Calculated properties

Formula, Space group, Case, Theory, Remark, Density of states within about 0.2 eV of the Fermi energy [states/eV per atom]
(1 1 1)-oriented IrAl3 surface, #221, slab thickness = 8.9 Å, DFT-r2SCAN, "doubtful: the k-mesh, or the interpolation on it, may be too coarse", 0.283
Hf4Al2CN, P-3m1, -, DFT-PBEsol, -, 0.350